Within rev-vdW-DF2 on r2SCAN+rVV10 geometries, one molybdenum atom on an unsupported 1H-WSe2 monolayer with a pair of selenium vacancies stacked directly above one another in the two faces (remark: not checked against measurements; assumes that the spin changes freely; leaving the opening costs more) is found to have an Eb for penetration through the sheet, from the landing site of 2.06 eV.
one zinc atom on an unsupported 1H-MoS2 monolayer with a pair of sulfur vacancies stacked directly above one another in the two faces was studied in rev-vdW-DF2 on r2SCAN+rVV10 geometries (remark: not checked against measurements; assumes that the spin changes freely), where its Eb for penetration through the sheet, from the landing site equals 2.77 eV.
one rhenium atom on free-standing monolayer 1H-MoSe2 with one molybdenum vacancy was studied in r2SCAN+rVV10 (remark: not checked against measurements; the atom falls into the opening, which then holds it; leaving the opening costs more), where its Eb for penetration through the sheet, from the landing site equals 0.00 eV.
one Ga atom on free-standing monolayer 1T-TiS2 with one S vacancy in the upper face was studied in r2SCAN+rVV10 (remark: not checked against measurements), where its crossing barrier from the upper face to the lower face, with the landed adatom as initial state equals 2.17 eV and its energy barrier for penetration through the sheet from below, measured from the landing site equals 2.15 eV.
a single Zn atom on free-standing graphene with a divacancy, 4 rim atoms replaced by N and O in turn was studied in HSE06+rVV10 on r2SCAN+rVV10 geometries (remark: not checked against measurements; a trap on the path costs more to leave; leaving the opening costs more), where its Eb for penetration through the sheet, from the landing site equals 0.00 eV.
one Mg atom on a suspended graphene membrane with a four-atom pore made by removing one C and the three atoms bonded to it was studied in r2SCAN+rVV10 (remark: not checked against measurements; leaving the opening costs more), where its Eb for penetration through the sheet, from the landing site equals 0.00 eV.
single Li atom on unsupported 1H-phase MoS2 monolayer with a Mo vacancy and three of the S atoms bonded to it also missing, cut from the upper face was studied in RPBE on r2SCAN+rVV10 geometries (remark: not checked against measurements; leaving the opening costs more), where its crossing barrier from the upper face to the lower face, with the landed adatom as initial state equals 0.16 eV and its energy barrier for penetration through the sheet from below, measured from the landing site equals 0.20 eV.
Cr single atom + V_Se(top) + V_Se(bottom), nearest pair, in free-standing 1T-HfSe2 monolayer was studied in rev-vdW-DF2 on r2SCAN+rVV10 geometries (remark: not checked against measurements; the empty opening is metastable; assumes that the spin changes freely), where its Eb for penetration through the sheet, from the landing site equals 0.93 eV.
a single Se atom on freestanding 1L h-BN with one V_B defect was studied in HSE06-D3(BJ) on r2SCAN+rVV10 geometries (remark: r2SCAN+rVV10 missed the one such barrier measured; only between two bound sites, not for getting free; leaving the opening costs more; partly strain, at r2SCAN+rVV10's lattice constant), where its ΔE‡ for passage through the sheet (from the landing site) equals 3.39 eV.
one Na atom on free-standing monolayer 1H-MoS2 with O in place of one S of the upper face was studied in HSE06+rVV10 on r2SCAN+rVV10 geometries (remark: not checked against measurements), where its crossing barrier from the upper face to the lower face, with the landed adatom as initial state equals 7.45 eV and its energy barrier for penetration through the sheet from below, measured from the landing site equals 7.05 eV.
Ti adatom on a free-standing 1T-PtSe2 monolayer containing a single top-layer Se vacancy was studied in HSE06+rVV10 on r2SCAN+rVV10 geometries (remark: not checked against measurements), where its crossing barrier from the upper face to the lower face, with the landed adatom as initial state equals 3.00 eV and its energy barrier for penetration through the sheet from below, measured from the landing site equals 0.41 eV.
Within rev-vdW-DF2 on r2SCAN+rVV10 geometries, Al/GaSe monolayer with one upper-face Se monovacancy (one Al atom, no substrate) (remark: not checked against measurements; may not be converged; a trap on the path costs more to leave; from below, a trap on the path costs more to leave) is found to have a crossing barrier from the upper face to the lower face, with the landed adatom as initial state of 1.26 eV and an energy barrier for penetration through the sheet from below, measured from the landing site of 1.22 eV.
Ag adatom on a free-standing graphene sheet with a C monovacancy edged by 3 N dopants, one on each rim site was studied in rev-vdW-DF2 on r2SCAN+rVV10 geometries (remark: not checked against measurements), where its Eb for penetration through the sheet, from the landing site equals 4.27 eV.
one Ir atom on free-standing monolayer GaS with one S vacancy in the upper face was studied in HSE06+rVV10 on r2SCAN+rVV10 geometries (remark: not checked against measurements; a trap on the path costs more to leave; from below, a trap on the path costs more to leave; the highest hop lies on one face, not in the crossing), where its crossing barrier from the upper face to the lower face, with the landed adatom as initial state equals 3.98 eV and its energy barrier for penetration through the sheet from below, measured from the landing site equals 0.04 eV.
Within HSE06+rVV10 on r2SCAN+rVV10 geometries, one Mn atom on free-standing monolayer 1H-WS2 with two neighbouring empty S columns (remark: not checked against measurements; assumes that the spin changes freely) is found to have an Eb for penetration through the sheet, from the landing site of 3.43 eV.
Zn single atom on pristine 2D hexagonal bilayer SiO2, free-standing was studied in RPBE on r2SCAN+rVV10 geometries (remark: not checked against measurements), where its Eb for penetration through the sheet, from the landing site equals 1.65 eV.
one Au atom adsorbed on 4% biaxially tensile-strained free-standing pristine graphene was studied in r2SCAN+rVV10 (remark: not checked against measurements), where its Eb for penetration through the sheet, from the landing site equals 9.14 eV.
single lead adatom on suspended monolayer WS2 (1H polytype) without defects was studied in r2SCAN+rVV10 (remark: not checked against measurements; assumes that the spin changes freely), where its Eb for penetration through the sheet, from the landing site equals 8.29 eV.
Within HSE06+rVV10 on r2SCAN+rVV10 geometries, Ni adatom on free-standing 1T-phase PtSe2 monolayer with a single Pt monovacancy (remark: not checked against measurements; a trap on the path costs more to leave; from below, a trap on the path costs more to leave) is found to have a crossing barrier from the upper face to the lower face, with the landed adatom as initial state of 0.75 eV and an energy barrier for penetration through the sheet from below, measured from the landing site of 1.01 eV.
Within HSE06+rVV10 on r2SCAN+rVV10 geometries, isolated potassium atom on a free-standing hexagonal BN monolayer with a divacancy (remark: not checked against measurements) is found to have an Eb for penetration through the sheet, from the landing site of 4.93 eV.
Nb single atom on freestanding 1H-MoS2 (monolayer) with a 21.8° tilt grain boundary of 5-7 dislocation cores and Mo-Mo bonds was studied in rev-vdW-DF2 on r2SCAN+rVV10 geometries (remark: not checked against measurements; leaving the opening costs more), where its Eb for penetration through the sheet, from the landing site equals 1.07 eV.
single Na atom on unsupported 1H-phase MoTe2 monolayer with one substitutional O at an upper-face Te site was studied in r2SCAN+rVV10 (remark: not checked against measurements; a lower path may be missing), where its crossing barrier from the upper face to the lower face, with the landed adatom as initial state equals 4.22 eV and its energy barrier for penetration through the sheet from below, measured from the landing site equals 3.63 eV.
Within rev-vdW-DF2 on r2SCAN+rVV10 geometries, a single Ti adatom on free-standing monolayer h-BN with one B monovacancy under 4% biaxial tensile strain (remark: not checked against measurements; leaving the opening costs more) is found to have an Eb for penetration through the sheet, from the landing site of 0.65 eV.
Within HSE06+rVV10 on r2SCAN+rVV10 geometries, a single Ir atom on unsupported pristine monolayer hexagonal BN at 6% equibiaxial tensile strain (remark: not checked against measurements) is found to have an Eb for penetration through the sheet, from the landing site of 2.16 eV.